{"formula": "AlCu3Pt2TaTi", "sg": "#25", "xc": "PBEsol", "density of states within about 0.4 eV of the Fermi level [states/eV per atom]": 0.614}